Compound; Theory; Result
Cu–0.15% Zr with a grain size of 160 nm and Σ5(310) grain boundaries; PBE with saddles; "grain-interior solute concentration 0.078 at%; E_segr -1.63 eV; log10(lifetime in hrs) 6.39"
Cu with 0.102% Ag, 80 nm grains and Σ5(310) boundaries; PBE with saddles; "grain-interior solute concentration 0.002 at%; E_segr -0.693 eV"
Cu–0.17% Nb with a grain size of 60 nm and Σ5(310) grain boundaries; PBE segregation energy in McLean's isotherm; grain-interior solute concentration 0.000 at%